DFT results

## orthorhombic Zn2Cu3La2 (Cmcm)
r²SCAN results
interband ε2 at 0.5 eV: 92
interband ε2 at 0.75 eV: 68
interband ε2 at 1 eV: 46
interband ε2 at 1.25 eV: 38
interband ε2 at 1.5 eV: 25
interband ε2 at 2 eV: 16

## C4H6CdN8S2 (P21/c)
r²SCAN+rVV10 results
pressure coefficient of the band gap dE_g/dP: 12.0 meV/GPa
computed V(dE_g/dV): -0.29 eV
B: 24.3 GPa

## CaIr2Zn3 (Cmcm)
r²SCAN results
CIE L*: 76
redness (a*): 1
b*: 6
CIELAB chroma: 6

## tetragonal Mo4Zr (I4/m)
r²SCAN results
Mo quadrupolar coupling constant CQ (absolute value): 1.58 MHz
highest NQR transition frequency for Mo: 0.457 MHz

## Fe2Si3 (P-3m1)
r²SCAN results
remark: metallic, and in good metals electrons carry most of the heat
Pugh's ratio B/G: 1.91
longitudinal wave speed cL: 8.28 km s⁻¹
speed of sound (transverse waves): 4.60 km s⁻¹
vm: 5.12 km s⁻¹
θD: 673 K
minimum lattice contribution to the thermal conductivity: 1.9 W/m·K

## orthorhombic Li4NI (Pbcm)
r²SCAN results
cell volume per atom: 18.0 A^3/atom

## triclinic C11H11ClN2Sn (P-1)
r²SCAN+rVV10 results
bulk modulus B: 11 GPa

## monoclinic GaPt2Ca2 (C2/c)
r²SCAN results
number of electrons in occupied 5d states per Pt atom: 9.2
barycentre of the filled part of the Pt 5d band referenced to the Fermi energy: -3.30 eV
number of electrons in occupied 4s states per Ga atom: 1.5
barycentre of the filled part of the Ga 4s band referenced to the Fermi energy: -6.41 eV
number of electrons in occupied 4p states per Ga atom: 2.7
barycentre of the filled part of the Ga 4p band referenced to the Fermi energy: -2.83 eV